DFT results

- SnAl2 (space group Pnnm): vdW-DF (remark: doubtful: it relaxed to a cell whose proportions differ from the given one's by over 8%) average volume per atom 26.2 Å³ per atom
- CdZnS2 (space group P3m1): SevenNet-l3i5+D3(BJ) (machine-learned potential) average volume per atom 22.3 Å³ per atom